Simulation summary

compound	symmetry	case	method	result
AuBi4	Ccce	-	LDA	DOS within ~0.2 eV of EF 0.389 states/eV per atom
lead tin germanide (PbSnGe2)	#160	-	PBE	softest optical mode frequency at q = 0 (negative if unstable) 35.75 cm^-1
β-tin-type InSb	-	+1% biaxial strain in the (001) plane, other dimensions held	r²SCAN	nearest-neighbor distance averaged over all atoms 3.063 angstrom; shortest Sb–X distance (X in the first shell) 3.063 angstrom; longest Sb bond length in the first coordination shell 3.221 angstrom
scandium indium nitride (Sc7InN8)	#65	-	PET-MAD-S 1.6 (machine-learned potential)	ΔHf -1.9 eV per atom
CuPt-ordered Ga2PAs	-	-	PET-OMat-S (machine-learned potential)	volume 22 Å³ per atom
barium strontium tin oxide (Ba2SrSn3O9)	#123	-	HSEsol	calculated lowest direct bandgap 2.747 eV
Hf3SiO8	#215	-	PBE	ν (Hill average) 0.331; aggregate compressional wave velocity VP 6.257 km s⁻¹; transverse wave speed cT in a polycrystalline solid 3.149 km s⁻¹; Debye temperature ΘD from the average sound velocity 479.5 K
GaBNP	#156	on the lattice of AlBNP	LDA	DOS within ~0.2 eV of EF 0.152 states/eV per atom; average electron speed at the Fermi level 12.41 10⁵ m/s